Y$_4$AgAu$_3$Te$_2$ (Imm2)
functional: GGA-PBEsol
DOS near E$_F$ (about ±0.4 eV): 0.831 states/eV per atom
maximum zone-centre vibrational frequency of the computational cell: 212.8 cm⁻¹
energy relative to the composition-weighted average of Y$_2$Ag$_2$Te and Y$_2$Au$_2$Te in their P$\bar{6}$m2 forms: -6.162 meV per atom

Al2PN (P4/mmm)
functional: r²SCAN
DOS near E$_F$ (about ±0.4 eV): 0.145 states/eV per atom
maximum zone-centre vibrational frequency of the computational cell: 552.7 cm⁻¹